Computed values

r2SCAN predicts that CsNO2 (space group P3121, no. 152) has a quadrupole coupling size (N) of 5.83 MHz, a highest NQR line (N) of 4.85 MHz, a field gradient Vzz (O) of -19.8 ×10²¹ V/m², a field gradient's asymmetry (O) of 0.52, a quadrupole coupling size (O) of 12.2 MHz and a highest NQR line (O) of 3.50 MHz. r2SCAN gives KAsP2O8 (space group P-3, no. 147) a quadrupole coupling size (As) of 2.44 MHz, a highest NQR line (As) of 1.22 MHz, a field gradient Vzz (P) of -5.86 ×10²¹ V/m² and a field gradient's asymmetry (P) of 0.00. r2SCAN gives LaMnAgGe2 (space group I-4m2, no. 119) a quadrupole coupling size (Mn) of 16.6 MHz, a highest NQR line (Mn) of 4.97 MHz, a field gradient Vzz (Ag) of -0.39 ×10²¹ V/m², a field gradient's asymmetry (Ag) of 0.00, a field gradient Vzz (Ge) of 8.82 ×10²¹ V/m² and a field gradient's asymmetry (Ge) of 0.71. r2SCAN+rVV10 predicts that CsCrSnSe4 (space group Pm, no. 6) has a quadrupole coupling size (Cr) of 1.78 MHz, a highest NQR line (Cr) of 1.00 MHz, a field gradient Vzz (Sn) of -2.49 ×10²¹ V/m² and a field gradient's asymmetry (Sn) of 0.02. r2SCAN gives Sc12Ni6Al (space group Im-3, no. 204) a quadrupole coupling size (Ni) of 27.3 MHz, a highest NQR line (Ni) of 15.1 MHz and a field gradient Vzz (Al) of 0.00 ×10²¹ V/m². r2SCAN+rVV10 gives CuC8H16S4Br (space group I4) a quadrupole coupling size (S) of 37.7 MHz, a highest NQR line (S) of 20.3 MHz, a field gradient Vzz (Br) of 18.4 ×10²¹ V/m², a field gradient's asymmetry (Br) of 0.00, a quadrupole coupling size (Br) of 138 MHz and a highest NQR line (Br) of 68.8 MHz. r2SCAN+rVV10 predicts that CsGa2Bi2 (space group I4/mmm, no. 139) has a quadrupole coupling size (Ga) of 8.56 MHz, a highest NQR line (Ga) of 4.28 MHz, a field gradient Vzz (Bi) of -16.7 ×10²¹ V/m², a field gradient's asymmetry (Bi) of 0.00, a quadrupole coupling size (Bi) of 171 MHz and a highest NQR line (Bi) of 28.5 MHz. r2SCAN gives BaMgCu2Si2 (space group P-3m1, no. 164) a quadrupole coupling size (Mg) of 2.57 MHz, a highest NQR line (Mg) of 0.771 MHz, a field gradient Vzz (Cu) of 2.49 ×10²¹ V/m², a field gradient's asymmetry (Cu) of 0.00, a quadrupole coupling size (Cu) of 13.3 MHz and a highest NQR line (Cu) of 6.63 MHz. r2SCAN+rVV10 predicts that Nb3InBi5 (space group P6/mmm, no. 191) has a quadrupole coupling size (In) of 26.0 MHz and a highest NQR line (In) of 4.33 MHz. r2SCAN+U predicts that Sr2MoO4 (space group Pbca, no. 61) has a quadrupole coupling size (Mo) of 4.79 MHz and a highest NQR line (Mo) of 1.43 MHz. r2SCAN gives Ba2Fe2Ge2N (space group C2/m, no. 12) a quadrupole coupling size (N) of 0.864 MHz and a highest NQR line (N) of 0.696 MHz. r2SCAN gives Ni3S2 (space group R32) a quadrupole coupling size (S) of 1.67 MHz and a highest NQR line (S) of 0.833 MHz. r2SCAN+rVV10 predicts that Rb5SrNbAs4 (space group Cc) has a quadrupole coupling size (Nb) of 10.7 MHz and a highest NQR line (Nb) of 1.67 MHz. r2SCAN+rVV10 predicts that BaBi4O6Br2 (space group I4/mmm, no. 139) has a quadrupole coupling size (Br) of 46.2 MHz and a highest NQR line (Br) of 23.1 MHz. r2SCAN predicts that Hf2V3Al (space group R-3m, no. 166) has a quadrupole coupling size (V) of 1.10 MHz, a highest NQR line (V) of 0.235 MHz, a field gradient Vzz (Al) of -1.97 ×10²¹ V/m², a field gradient's asymmetry (Al) of 0.21, a quadrupole coupling size (Al) of 6.99 MHz and a highest NQR line (Al) of 2.08 MHz. r2SCAN gives NbCoIr (space group P63/mmc, no. 194) a quadrupole coupling size (Co) of 63.6 MHz and a highest NQR line (Co) of 13.6 MHz. r2SCAN gives CaMgPd5P2 (space group P4/mmm, no. 123) a quadrupole coupling size (Mg) of 0.597 MHz, a highest NQR line (Mg) of 0.179 MHz, a field gradient Vzz (P) of 5.16 ×10²¹ V/m² and a field gradient's asymmetry (P) of 0.00. r2SCAN+rVV10 gives C4H8Br2CuN2O4 (space group C2/c) a quadrupole coupling size (Cu) of 62.5 MHz, a highest NQR line (Cu) of 31.6 MHz, a field gradient Vzz (Br) of 26.4 ×10²¹ V/m², a field gradient's asymmetry (Br) of 0.10, a quadrupole coupling size (Br) of 197 MHz and a highest NQR line (Br) of 98.6 MHz. r2SCAN gives Ca2Cu15Zn2 (space group R-3m, no. 166) a quadrupole coupling size (Zn) of 7.81 MHz and a highest NQR line (Zn) of 2.34 MHz. r2SCAN predicts that HfPdAl (space group P-62c, no. 190) has a quadrupole coupling size (Al) of 3.79 MHz and a highest NQR line (Al) of 1.07 MHz. r2SCAN predicts that BaTc2F11 (space group I4/mcm) has a quadrupole coupling size (Tc) of 37.9 MHz and a highest NQR line (Tc) of 6.01 MHz. r2SCAN predicts that ordered KIn0.5Ga0.5F3 (space group R-3, no. 148) has a quadrupole coupling size (In) of 41.3 MHz, a highest NQR line (In) of 6.88 MHz, a field gradient Vzz (Ga) of -0.068 ×10²¹ V/m², a field gradient's asymmetry (Ga) of 0.00, a quadrupole coupling size (Ga) of 0.279 MHz and a highest NQR line (Ga) of 0.140 MHz. r2SCAN gives CaAu2InGa (space group P4/nmm, no. 129) a quadrupole coupling size (In) of 73.4 MHz, a highest NQR line (In) of 12.2 MHz, a field gradient Vzz (Ga) of -2.76 ×10²¹ V/m², a field gradient's asymmetry (Ga) of 0.00, a quadrupole coupling size (Ga) of 11.4 MHz and a highest NQR line (Ga) of 5.70 MHz. r2SCAN gives K2Sn(BO3)2 (space group R-3m, no. 166) a quadrupole coupling size (O) of 5.89 MHz and a highest NQR line (O) of 1.58 MHz.